Computed values

tantalum phosphide (TaP) in I41md, free-standing (100) slab, 1.83 nm thick,, 11 atomic layers, 300 K, current along [001]
functional: r²SCAN
remark: not checked against measurements; magnetic here, unlike the bulk, perhaps spuriously; functionals differ widely on its moments; very sensitive to the Fermi level
width-normalized ballistic conductance: 1.62 G₀/nm
ballistic Landauer conductance per cross-sectional area G/A: 0.0687 ×10¹⁵ S/m²
(G_bal/A)/(G_bal/A)_bulk: 2.92
ratio of electrical conductivity to that of the bulk for a common constant relaxation time: 1.61
G↑/(G↑ + G↓) in the ballistic limit (↑ = majority spin): 63 %

Al3Hf in I4/mmm, free-standing (001) slab, 0.66 nm thick,, D022 structure, 3 atomic layers, both faces Al-terminated, 300 K, current along [110]
functional: RPBE on rescaled r2SCAN geometries
remark: not checked against measurements
G_ball/W (ΔEF = -0.2 eV): 3.72 G₀/nm
G_ball/W (ΔEF = -0.1 eV): 3.89 G₀/nm
G_ball/W (ΔEF = +0.1 eV): 6.05 G₀/nm
G_ball/W (ΔEF = +0.2 eV): 6.26 G₀/nm

ditungsten nitride (W2N) in I41/amd, free-standing (100) slab, 0.64 nm thick,, 3 atomic layers, 300 K, current along [001]
functional: PBEsol on rescaled r2SCAN geometries
remark: not checked against measurements
G_ball/W (ΔEF = -0.2 eV): 3.95 G₀/nm
G_ball/W (ΔEF = -0.1 eV): 4.57 G₀/nm
G_ball/W (ΔEF = +0.1 eV): 4.22 G₀/nm
G_ball/W (ΔEF = +0.2 eV): 5.24 G₀/nm

PtAl2 in Fm-3m, free-standing 1.67 nm thick (100) film, 11 atomic layers, both faces Al-terminated, 300 K, current along [011]
functional: RPBE on rescaled r2SCAN geometries
remark: not checked against measurements
G_ball/W (ΔEF = -0.2 eV): 16.1 G₀/nm
G_ball/W (ΔEF = -0.1 eV): 15.9 G₀/nm
G_ball/W (ΔEF = +0.1 eV): 16.2 G₀/nm
G_ball/W (ΔEF = +0.2 eV): 16.6 G₀/nm

Pd2Al3 in P-3m1, free-standing (11-20) slab, 1.05 nm thick,, 5 atomic layers, 300 K, current along [1-100]
functional: PBEsol + non-self-consistent spin-orbit coupling on rescaled r2SCAN geometries
remark: not checked against measurements
G_ball/W (ΔEF = -0.2 eV): 7.79 G₀/nm
G_ball/W (ΔEF = -0.1 eV): 7.07 G₀/nm
G_ball/W (ΔEF = +0.1 eV): 5.93 G₀/nm
G_ball/W (ΔEF = +0.2 eV): 5.74 G₀/nm

zirconium trialuminide (Al3Zr) in I4/mmm, free-standing (001) slab, 3.66 nm thick,, D023 structure, 25 atomic layers, both faces Al-terminated and cut 2.14 Å above the next Al/Zr layer, 300 K, current along [110]
functional: RPBE on rescaled r2SCAN geometries
remark: not checked against measurements
width-normalized ballistic conductance: 21.1 G₀/nm
ballistic Landauer conductance per cross-sectional area G/A: 0.441 ×10¹⁵ S/m²
(G_bal/A)/(G_bal/A)_bulk: 1.04
ratio of electrical conductivity to that of the bulk for a common constant relaxation time: 0.962

CoSi in P213, free-standing 0.76 nm thick (111) film, 12 atomic layers, unlike faces with the top one Co-terminated and cut 0.71 Å above the next Si layer, with 3 N atoms/nm² adsorbed in an ordered layer on the top face, 300 K, current along [10-1]
functional: r²SCAN
remark: not checked against measurements; magnetic here, unlike the bulk, perhaps spuriously; functionals differ widely on its moments
width-normalized ballistic conductance: 2.18 G₀/nm
ballistic Landauer conductance per cross-sectional area G/A: 0.222 ×10¹⁵ S/m²
(G_bal/A)/(G_bal/A)_bulk: 3.37
ratio of electrical conductivity to that of the bulk for a common constant relaxation time: 4.12
G↑/(G↑ + G↓) in the ballistic limit (↑ = majority spin): 73 %
ballistic conductance relative to the clean film along the same crystal direction: 1.21

dinickel silicide (Ni2Si) in Pnma, free-standing (010) slab, 0.74 nm thick,, 4 atomic layers, 300 K, current along [001]
functional: RPBE on rescaled r2SCAN geometries
remark: not checked against measurements
width-normalized ballistic conductance: 6.86 G₀/nm
ballistic Landauer conductance per cross-sectional area G/A: 0.704 ×10¹⁵ S/m²
(G_bal/A)/(G_bal/A)_bulk: 1.20
ratio of electrical conductivity to that of the bulk for a common constant relaxation time: 0.785

rhenium (Re) in P63/mmc, free-standing (0001) slab, 0.89 nm thick,, 4 atomic layers, 300 K, current along [11-20]
functional: PBEsol on rescaled r2SCAN geometries
remark: not checked against measurements
G_ball/W (ΔEF = -0.2 eV): 16.9 G₀/nm
G_ball/W (ΔEF = -0.1 eV): 15.9 G₀/nm
G_ball/W (ΔEF = +0.1 eV): 12.5 G₀/nm
G_ball/W (ΔEF = +0.2 eV): 12.3 G₀/nm

Cu2Al3 in P-3m1, free-standing (0001) slab, 0.5 nm thick,, 5 atomic layers, both faces Al-terminated and cut 0.95 Å above the next Cu layer, 300 K, current along [11-20]
functional: RPBE on rescaled r2SCAN geometries
remark: not checked against measurements
width-normalized ballistic conductance: 6.68 G₀/nm
ballistic Landauer conductance per cross-sectional area G/A: 1.02 ×10¹⁵ S/m²
(G_bal/A)/(G_bal/A)_bulk: 1.67
ratio of electrical conductivity to that of the bulk for a common constant relaxation time: 1.71

niobium disilicide (NbSi2) in P6222, free-standing (10-11) slab, 0.43 nm thick,, 11 atomic layers, both faces Si-terminated and cut 0.67 Å above the next Si layer, 300 K, current along [1-210]
functional: RPBE on rescaled r2SCAN geometries
remark: not checked against measurements; the relaxation wasn't fully converged; functionals differ widely on its moments; very sensitive to the Fermi level
G_ball/W (ΔEF = -0.2 eV): 2.40 G₀/nm
G_ball/W (ΔEF = -0.1 eV): 2.10 G₀/nm
G_ball/W (ΔEF = +0.1 eV): 2.05 G₀/nm
G_ball/W (ΔEF = +0.2 eV): 1.88 G₀/nm

nickel monosilicide (NiSi) in Pnma, free-standing (001) slab, 1.11 nm thick,, 16 atomic layers, both faces Si-terminated and cut 0.59 Å above the next Ni layer, with 5.9 H atoms/nm² adsorbed in an ordered layer on the top face, 300 K, current along [100]
functional: RPBE on rescaled r2SCAN geometries
remark: not checked against measurements
G_ball/W (ΔEF = -0.2 eV): 5.17 G₀/nm
G_ball/W (ΔEF = -0.1 eV): 5.24 G₀/nm
G_ball/W (ΔEF = +0.1 eV): 5.94 G₀/nm
G_ball/W (ΔEF = +0.2 eV): 6.18 G₀/nm

titanium (Ti) in P63/mmc, free-standing (0001) slab, 0.46 nm thick,, 2 atomic layers, 300 K, current along [11-20]
functional: PBEsol on rescaled r2SCAN geometries
remark: not checked against measurements
width-normalized ballistic conductance: 8.74 G₀/nm
ballistic Landauer conductance per cross-sectional area G/A: 1.48 ×10¹⁵ S/m²
(G_bal/A)/(G_bal/A)_bulk: 2.26
ratio of electrical conductivity to that of the bulk for a common constant relaxation time: 1.62
relative contribution of the higher-conductance spin channel to the ballistic conductance: 50 %

ditantalum nitride (Ta2N) in P-3m1, free-standing (01-11) slab, 0.7 nm thick,, 9 atomic layers, both faces Ta-terminated and cut 0.18 Å above the next N layer, 300 K, current along [11-2-3]
functional: RPBE on rescaled r2SCAN geometries
remark: not checked against measurements
G_ball/W (ΔEF = -0.2 eV): 4.41 G₀/nm
G_ball/W (ΔEF = -0.1 eV): 4.38 G₀/nm
G_ball/W (ΔEF = +0.1 eV): 4.21 G₀/nm
G_ball/W (ΔEF = +0.2 eV): 4.58 G₀/nm

osmium monosilicide (OsSi) in Pm-3m, free-standing (110) slab, 2.91 nm thick,, 14 atomic layers, 300 K, current along [001]
functional: PBEsol + non-self-consistent spin-orbit coupling on rescaled r2SCAN geometries
remark: not checked against measurements
G_ball/W (ΔEF = -0.2 eV): 20.4 G₀/nm
G_ball/W (ΔEF = -0.1 eV): 19.6 G₀/nm
G_ball/W (ΔEF = +0.1 eV): 14.8 G₀/nm
G_ball/W (ΔEF = +0.2 eV): 15.5 G₀/nm

Os in P63/mmc, free-standing 1.08 nm thick (0001) film, 5 atomic layers, with 7.7 F atoms/nm² adsorbed in an ordered layer on the top face, 300 K, current along [1-100]
functional: PBEsol + non-self-consistent spin-orbit coupling on rescaled r2SCAN geometries
remark: not checked against measurements
G_ball/W (ΔEF = -0.2 eV): 15.8 G₀/nm
G_ball/W (ΔEF = -0.1 eV): 16.9 G₀/nm
G_ball/W (ΔEF = +0.1 eV): 17.6 G₀/nm
G_ball/W (ΔEF = +0.2 eV): 18.3 G₀/nm

hafnium disilicide (HfSi2) in Cmcm, free-standing (110) slab, 0.83 nm thick,, 14 atomic layers, both faces Si-terminated and cut 0.38 Å above the next Si layer, 300 K, current along [001]
functional: r²SCAN
remark: not checked against measurements
G_ball/W (ΔEF = -0.2 eV): 5.68 G₀/nm
G_ball/W (ΔEF = -0.1 eV): 5.43 G₀/nm
G_ball/W (ΔEF = +0.1 eV): 4.51 G₀/nm
G_ball/W (ΔEF = +0.2 eV): 4.54 G₀/nm

NbAs in I41md, free-standing 0.69 nm thick (100) film, 4 atomic layers, with 2.4 O atoms/nm² adsorbed in an ordered layer on the top face, 300 K, current along [010]
functional: PBEsol + non-self-consistent spin-orbit coupling on rescaled r2SCAN geometries
remark: not checked against measurements; a slightly lower magnetic state may exist
G_ball/W (ΔEF = -0.2 eV): 3.63 G₀/nm
G_ball/W (ΔEF = -0.1 eV): 3.25 G₀/nm
G_ball/W (ΔEF = +0.1 eV): 1.93 G₀/nm
G_ball/W (ΔEF = +0.2 eV): 2.67 G₀/nm

tantalum nitride (TaN) in Fm-3m, free-standing (110) slab, 0.47 nm thick,, 3 atomic layers, 300 K, current along [001]
functional: PBEsol + non-self-consistent spin-orbit coupling on rescaled r2SCAN geometries
remark: not checked against measurements; functionals differ widely on its moments
G_ball/W (ΔEF = -0.2 eV): 5.37 G₀/nm
G_ball/W (ΔEF = -0.1 eV): 5.67 G₀/nm
G_ball/W (ΔEF = +0.1 eV): 6.09 G₀/nm
G_ball/W (ΔEF = +0.2 eV): 5.59 G₀/nm

titanium trialuminide (Al3Ti) in I4/mmm, free-standing (001) slab, 3.21 nm thick,, D022 structure, 15 atomic layers, both faces Al-terminated, 300 K, current along [110]
functional: r²SCAN
remark: not checked against measurements
width-normalized ballistic conductance: 15.6 G₀/nm
ballistic Landauer conductance per cross-sectional area G/A: 0.378 ×10¹⁵ S/m²
(G_bal/A)/(G_bal/A)_bulk: 0.765
ratio of electrical conductivity to that of the bulk for a common constant relaxation time: 0.600

Pt2Al3 in P-3m1, free-standing 1.48 nm thick (01-12) film, 21 atomic layers, 300 K, current along [2-1-10]
functional: r²SCAN
remark: not checked against measurements
width-normalized ballistic conductance: 9.67 G₀/nm
ballistic Landauer conductance per cross-sectional area G/A: 0.506 ×10¹⁵ S/m²
(G_bal/A)/(G_bal/A)_bulk: 1.05
ratio of electrical conductivity to that of the bulk for a common constant relaxation time: 0.742

Ru2Al3 in I4/mmm, free-standing (110) slab, 0.22 nm thick,, 1 atomic layer, 300 K, current along [1-10]
functional: r²SCAN
remark: not checked against measurements; magnetic here, unlike the bulk, perhaps spuriously
G_ball/W (ΔEF = -0.2 eV): 3.70 G₀/nm
G_ball/W (ΔEF = -0.1 eV): 4.10 G₀/nm
G_ball/W (ΔEF = +0.1 eV): 4.12 G₀/nm
G_ball/W (ΔEF = +0.2 eV): 4.06 G₀/nm

palladium monosilicide (PdSi) in Pnma, free-standing (100) slab, 0.84 nm thick,, 12 atomic layers, both faces Si-terminated and cut 0.97 Å above the next Pd layer, 300 K, current along [010]
functional: PBEsol + non-self-consistent spin-orbit coupling on rescaled r2SCAN geometries
remark: not checked against measurements
width-normalized ballistic conductance: 5.13 G₀/nm
ballistic Landauer conductance per cross-sectional area G/A: 0.477 ×10¹⁵ S/m²
(G_bal/A)/(G_bal/A)_bulk: 0.969
ratio of electrical conductivity to that of the bulk for a common constant relaxation time: 0.767

Al3Ir in P63/mmc, free-standing (10-10) slab, 1.2 nm thick,, 10 atomic layers, both faces Al-terminated, 300 K, current along [0001]
functional: PBEsol on rescaled r2SCAN geometries
remark: not checked against measurements; partly reconstructed from the ideal cut
G_ball/W (ΔEF = -0.2 eV): 3.09 G₀/nm
G_ball/W (ΔEF = -0.1 eV): 2.70 G₀/nm
G_ball/W (ΔEF = +0.1 eV): 3.41 G₀/nm
G_ball/W (ΔEF = +0.2 eV): 3.81 G₀/nm